Calculated properties

| Formula | Space group | System | Functional | Surface formation energy [J/m2] |
|---|---|---|---|---|
| monoclinic Bi2In2Ni3 (010) surface | C2/m | 10.4 Å thick layer | PBE | 0.82 |